DFT results

Crystal & Symmetry & Method & Bulk modulus [GPa] \\
\hline
YScMg2Pd4 & R-3m & r2SCAN & 100 \\
TiCoIr2 & P4/mmm & r2SCAN & 255 \\
Nb3VGa2C2 & P3m1 & r2SCAN & 182 \\
MnCo$_2$GaC & No. 123 & r2SCAN & 144 \\
BaMg$_4$Au & No. 51 & r2SCAN & 32 \\
Sc$_3$IrGa$_2$Al$_3$ & No. 189 & r2SCAN & 110 \\
LaFeIrSi2 & I-4m2 & r2SCAN & 119 \\
YCu2Sb2O4Se2 & I4/mmm & r2SCAN+rVV10 & 78 \\